Computed values

Task: estimate the GGA-PBE result for Rb4GaVF12 in P-3m1 (+1.5% uniaxial strain along [0001]).
Answer: theoretical smallest direct gap 1.151 eV

Task: estimate the HSE06@PBE result for Ga1 N1 in P6_3/mmc (at 3 GPa).
Answer: theoretical band gap E_g 2.29 eV
In the lab, Ga1 N1 (P63mc) at ambient pressure shows a band gap of 3.39 eV (bulk).

Task: estimate the r²SCAN result for Ga4Al2P5As in Cm.
Answer: theoretical smallest direct gap 1.829 eV

Q: What does PBE+U give for Co15 Gd2 Ni2 in R-3m?
A: The lattice parameter a is 8.342 angstrom and the lattice constant c is 12.07 angstrom.

Q: What does GGA-PBEsol give for Hf1 Si2 Ti1 in P2_1/m (-0.8% uniaxial strain along [001])?
A: The volume per atom is 15.6 Å3/atom.

Q: What does r²SCAN give for Ni3 Sb2 Sn2 in Cm?
A: The near-Fermi-level density of states (DOS, window half-width ≈ 0.2 eV) is 0.388 states/eV per atom.

Task: estimate the MACE-MPA-0 (machine-learned potential) result for Ni6 Sb1 Se2 in I4mm.
Answer: heat of formation -0.18 eV atom⁻¹

Q: What does PET-OMAD-S (machine-learned potential) give for a two-dimensional (2D) nanosheet of Ga1 In5 Se6 (+4.8% biaxial strain in its plane)?
A: The strain-induced change in total energy is 30.92 meV/atom and the mean in-plane 2D stress (positive = tensile) is 2.740 N/m.